Si2=N• dangling bond near the Si3N4/polar Al0.25Ga0.75N interfaces, 3.3 Å into the amorphous Si3N4 from interface 1, the metal face, (0001), of Al0.25Ga0.75N against Si3N4 by DFT-HSE06 (remark: one site in one model) => net spin polarization N↑ − N↓ in charge state +1 0.00 μ_B, nearest-neighbour distance of the N atom (N–N), q = +1 1.606 Å, IAO partial charge on N (charge state +1) -0.79 e
H_fcc/Ru(0001) at θ_H = 1, surface Ru atom (bonded to 3 H and 9 Ru, and to Al of the adsorbate; 0.1 Å above the adsorbate-free surface's top heavy atom) beside intact adsorbed AlCl3, adsorption density 0.99 nm⁻² by RPBE ΔSCF on r2SCAN+rVV10 geometries (remark: its lab check passed, but had no case like this) => binding energy of the Ru 3d5/2 photoemission line (zero at the Fermi level, calibrated using one measured line) 279.78 eV, Ru 3d5/2 core-level shift with respect to the substrate line -0.21 eV
Rh(111) (clean surface), Cl atom (bonded to Si) of intact adsorbed SiCl2, adsorption density 1.01 nm⁻² by r2SCAN ΔSCF on r2SCAN+rVV10 geometries (remark: not checked against measurements; at best metastable, as a reacted form is lower) => ΔBE(Cl 2p3/2) vs. Cl bonded to Si in SiCl2(g) (adsorbate-free surface work function Φ added) -2.16 eV, initial-state contribution to the chlorine 2p3/2 chemical shift from chlorine bonded to silicon in SiCl2 vapour, corrected by adding the adsorbate-free substrate's work function 0.09 eV, final-state term of ΔBE(Cl 2p3/2) vs. Cl bonded to Si in gas-phase SiCl2, after adding the work function Φ of the adsorbate-free surface -2.25 eV
one Cu atom on defect-free freestanding single-layer GaSe, at the global energy minimum by r2SCAN+rVV10 => out-of-plane distance from the center plane of the sheet 0.12 Å, Bader charge on the Cu atom 0.14 e, Hirshfeld magnetic moment of Cu 0.07 μ_B, net spin moment 1 μ_B, nearest-neighbor Cu–Se distance 2.34 Å, nearest-neighbor Cu–Ga distance 2.36 Å
indium phosphide (F-43m), O on P's site at the intrinsic stacking fault on (111), net charge +1 e by r2SCAN (VASP) => QTAIM charge of O in the site adjacent to the fault plane -1.1 e, d_min(O–In) at the site closest to the fault plane 2.358 Å, distance of the O atom from its nominal position when occupying the site nearest the fault plane 0.01 Å, Bader charge on O in the bulk-like region far from the fault -1.1 e, shortest nearest-neighbour distance d(O–In) at a site remote from the fault 2.359 Å, O off-site displacement (far from the fault plane) 0.01 Å
Mo(110)/a-Al2O3/Mo(110) MIM structure with 6.2 added oxygen atoms per nm², model's 15 O atoms bonded to three Mo and one Al in the amorphous Al2O3 in a stack by PBEsol on r2SCAN geometries (remark: atoms' shifts narrowly missed their lab check; one small model of the interface; the stack has a lower, rebuilt form; the shift's zero is unsure by a few tenths of an eV) => average initial-state O 1s core-level shift relative to the mean line in amorphous Al2O3 3 to 5.5 Å from the metal 0.78 eV, minimum initial-state contribution to the O 1s binding-energy shift, measured from the mean line 3 to 5.5 Å into the amorphous Al2O3 from the metal 0.60 eV, highest initial-state O 1s chemical shift referenced to the mean peak position in amorphous Al2O3 between 3 and 5.5 Å from the metal 1.09 eV
amorphous In-Ga-Zn oxide (In:Ga:Zn = 5:1:6), O atom (bonded to 3 In and 1 Zn; 3.96 Å from the defect) at an O vacancy holding two H (charge 0; as two H on metals; the missing O was bonded to 2 In and 1 Ga; nearest metals Ga at 1.8 Å, In at 2.1 Å, Zn at 3.0 Å, In at 3.2 Å and Zn at 3.4 Å) by DFT-r2SCAN (remark: not checked against measurements; a learned potential made the glass; includes a lasting rearrangement of the glass; with the core hole its sign may differ) => initial-state O 1s core-level binding energy shift relative to the O average in the defect-free film 0.22 eV, change in the atom's initial-state O 1s binding energy on introducing the defect -0.02 eV
180° domain wall on the (100) plane of Pca2_1 ZrO2, with the tetragonal pattern reversed and the polar layers in register, strained across the polar axis by 0% along a and -1.5% along b by HSE06 on r2SCAN+rVV10 geometries (remark: not checked against measurements) => σDW 249.8 mJ/m², barrier for the whole wall to move one step with oxygen crossing the cation plane 29.5 mJ/m²
Ta_3 cluster adsorbed on Al(111), lowest-energy isomer identified, without surface reaction by RPBE (remark: the same calculation in r2SCAN+rVV10 missed its lab check; includes a reaction with the surface) => detachment energy of one atom to an isolated adatom 2.48 eV
gas-phase reaction [BMe2(OiPr)]2 → 2 BMe2(OiPr) by ωB97M(2)//PBE0-D3(BJ) (remark: not checked against measurements; the dimer is a loose pair) => ΔH_diss at 298 K 16.3 kJ/mol
glassy In2O3, O atom (bonded to 4 In; 2.78 Å from the defect) (the higher in coupling of 2 such) at interstitial H (charge -1; as H on metal; nearest metals In at 1.8 Å, In at 2.3 Å, In at 2.5 Å, In at 2.5 Å and In at 3.2 Å) by HSE06 on r2SCAN geometries (remark: such values missed their lab check; a learned potential made the glass; usually not the lowest form at this charge) => NQCC C_Q for ¹⁷O 4.39 MHz
bare W(110) slab, reaction SiMe3(NHSiMe3) → hmds* + H* (by N-H scission; SiMe3(NHSiMe3) = hexamethyldisilazane), in-plane cell area 1.13 nm² by optB88-vdW//r2SCAN+rVV10 (remark: r2SCAN+rVV10 missed its lab check on barriers) => surface reaction barrier starting from the adsorbed state 0.73 eV, ΔETS (vs. separated reactants) -0.03 eV
monoclinic HfO2 (P21/c), interstitial Au, in its lowest form at each charge by DFT-HSE06 (remark: a doubtful state; not checked against measurements) => trap level Et − Ev (1+/1-) 3.83 eV, ∂(ε(+1/-1) − E_VBM)/∂P 1 meV/GPa, d(EC − ET)/dp, +1/-1 level -1 meV/GPa
stack of SiO2 on the polar faces of Al0.25Ga0.75N, interface 1, the metal face, (0001), of Al0.25Ga0.75N against SiO2 by DFT-HSE06 (remark: one small model of the interface; this method missed its lab check) => valence band offset, E_VBM(Al0.25Ga0.75N) − E_VBM(a-SiO2) 0.99 eV, conduction band offset, EC(a-SiO2) − EC(Al0.25Ga0.75N) 2.76 eV
alpha-germanium telluride, gold interstitial defect by DD-RSH-CAM => d_min(Au–Ge), q = +1 2.54 Å
the gas-phase ion-pair formation e⁻ + CoOI2 → CoI2⁺ + O⁻ + e⁻ by PBE0-D3(BJ)//ωB97X-D3(BJ) (remark: not checked against measurements; a ground state's spin is unsure; an electronic state is unsure) => thermodynamic energy threshold E_thr at 0 K 9.76 eV
fluorine incorporated in place of oxygen in the amorphous InGaZnO4 network, original O coordination: 1 Ga at 1.89 Å, 2 Zn at 2.07 and 2.15 Å, 1 In at 2.13 Å, electron chemical potential at the CBM, referred to half a molecule each of F2 and O2 by DD-PBE0 (remark: a learned potential made the glass; not checked against measurements; one site in one model) => formation energy in charge state +1 -0.60 eV
interstitial H in amorphous Ga-Zn oxide (Ga:Zn = 1:1), 162-atom sample no. 5 by HSE06 (relaxed in HSE06) + transition-state theory with r2SCAN prefactors (remark: a learned potential made the glass; the activation energy is too high, to judge by measurements) => log10 of the defect diffusion coefficient in cm²/s at 100 °C, with the Fermi level at the CBM and trapping at charge -1 -15.4, log10 of the defect diffusion coefficient in cm²/s at 200 °C, with the Fermi level at the CBM and trapping at charge -1 -12.6, log10 of the defect diffusion coefficient in cm²/s at 300 °C, with the Fermi level at the CBM and trapping at charge -1 -10.7, log10 of the defect diffusion coefficient in cm²/s at 400 °C, with the Fermi level at the CBM and trapping at charge -1 -9.4
Mo(110) (clean surface), Si atom (in SiH; bonded to H, and to 4 Mo of the surface) of reacted SiHCl3 (split into SiH (on Mo) and 3 × Cl (on Mo)), adsorption density 0.89 nm⁻² by r2SCAN ΔSCF on r2SCAN+rVV10 geometries (remark: not checked against measurements; other products may be lower) => Si 2p3/2 binding energy shift vs. gaseous SiHCl3 (reference Si bonded to H and 3 Cl) after adding the work function of the surface without the adsorbate -6.24 eV, initial-state part of the Si 2p3/2 shift (relative to Si bonded to H and 3 Cl in gaseous SiHCl3, after adding the adsorbate-free surface's work function) -2.59 eV, final-state (screening) part of the Si 2p3/2 shift (relative to Si bonded to H and 3 Cl in gaseous SiHCl3, after adding the adsorbate-free surface's work function) -3.65 eV
cubic dysprosium oxide, substitutional sulfur on the oxygen site by r2SCAN with HSE06 band edges (remark: a further charge may be stable) => maximum stable charge state 6 e, lower end of the stable charge-state range -1 e
an isolated pair of neutral B and Cu atoms, lowest electronic state found, positive if the Cu end is positive by scalar-relativistic r2SCAN => dipole moment at a separation of 1.4 Å 1.37 D, dipole moment at a separation of 1.5 Å 1.10 D, dipole moment at a separation of 1.6 Å 1.27 D
wurtzite gallium nitride, vacancy-assisted diffusion of substitutional beryllium on gallium sites, path: the lowest for long-range travel within one plane, charge -4 by DFT-r2SCAN (remark: the pair may not be bound; a rival form or path lies close; not checked against measurements) => migration volume (positive if pressure raises the barrier) 6.0 Å³, slope of migration energy vs. tensile biaxial strain in the (001) plane -171 meV/%, minimum strain derivative of the migration barrier over orientations, uniaxial stress along [100] (tensile strain positive) -77 meV/%, max. dE_m/dε over orientations (uniaxial stress ∥ [100], tensile ε > 0) -48 meV/%
isolated Ag⁰–La⁰ atom pair, lowest-energy state found, zero impact parameter, as a function of c.m. collision energy by scalar-relativistic MP2 (remark: not checked against measurements) => r_min at 1 eV 2.093 Å, r_min at 100 eV 1.219 Å, r_min at 300 eV 0.981 Å, r_min at 1000 eV 0.727 Å
amorphous In-Ga-Zn-O (In:Ga:Zn = 2:2:1), O atom (neighbours Zn at 1.89 Å (which has 4 O), In at 2.05 Å (6 O), In at 2.12 Å (6 O)), sample 3, generated by quenching, no defect introduced by HSE06 ΔSCF on r2SCAN geometries (remark: not checked against measurements; a learned potential made the glass) => O 1s BE shift vs. mean O BE of the defect-free film -0.87 eV